First-principles data

kesterite Cu2CdGeSe4; SCAN (remark: doubtful: it includes the strain energy of another functional's geometry); formation energy: -0.4 eV/atom
GaAl2As3 (#157); DFT (r2SCAN); formation energy: -0.6 eV/atom
MgAsSe2Br (#12); DFT (r2SCAN); formation energy: -0.9 eV/atom
Ba2Mg2As2O (#194); DFT (PBEsol); formation energy: -1.5 eV/atom